{"compound": "TaHf₂S₄Se₂", "space_group": "Cm", "method": "rev-vdW-DF2", "ρ [g/cm³]": 6.971, "mean nearest-neighbour distance [Å]": 2.530, "unit cell dimension a [Å]": 18.49, "b-axis length [Å]": 3.550, "c [Å]": 5.980, "β angle of the conventional unit cell [°]": 90.04}